Simulation summary

SrLa2TiO6 (space group R-3); hybrid DFT (HSE06); calculated lowest direct bandgap 4.955 eV; Hill-averaged shear modulus GH 52.38 GPa; Young's modulus (Voigt–Reuss–Hill average) 135.5 GPa; elastic stiffness c11 226.8 GPa; elastic stiffness c12 93.48 GPa; elastic stiffness c13 43.58 GPa
Zr4S5Se2Te (space group P3m1), at 6 GPa; r2SCAN+D3(BJ); cell volume per atom 21.5 Å³ per atom
SrPd2O6 (space group P-31m); DFT-PBEsol (remark: doubtful: two programs disagree under PBEsol); formation enthalpy -0.94 eV/atom
ordered NbSe0.5S0.5 (space group Cm); DFT-PBEsol; density of states within about 0.4 eV of the Fermi energy 0.631 states/eV per atom; configurational energy relative to the ordered Pmm2 structure containing 25% unlike pairs 1.448 meV per atom
CdSe (space group R-3m); HSE06+D3; density 5.176 g/cm3; average nearest-neighbor distance 2.631 Å; lattice parameter a 4.421 Å; c 21.77 Å; mean bond length between the Cd site and its 4 nearest neighbours 2.689 Å; vs observed: CdSe (cadmoselite, wurtzite type, P63mc): density = 5.66 g/cm³ (X-ray density)
FeCoPt4 (space group P21/m); EAM (force field); Hill-averaged shear modulus GH 70.61 GPa; Young's modulus (Voigt–Reuss–Hill average) 194.3 GPa; VRH Poisson's ratio 0.376; aggregate compressional wave velocity VP 4.403 km s⁻¹; speed of sound (shear waves, polycrystal) 1.965 km s⁻¹; θD from the mean sound velocity 276.9 K
Ti5NbNi6 (space group Immm); r2SCAN+rVV10; formation enthalpy -0.35 eV/atom
LaNiNb2O7Cl (space group P4/mmm); hybrid DFT (HSE06); magnetization M 0.17 Bohr magnetons per atom